one NH3 molecule on free-standing monolayer h-BN with a ten-atom hole (two fused rings) whose 8 rim atoms each carry one H, the relaxed defect's two sides differ, and one is called the upper; rev-vdW-DF2 on r2SCAN+rVV10 geometries (remark: r2SCAN+rVV10 missed its lab check on the few such cases measured; a lower path may be missing; partly strain, at r2SCAN+rVV10's lattice constant); barrier to pass through the sheet from its physisorption well on the upper side: 0.254 eV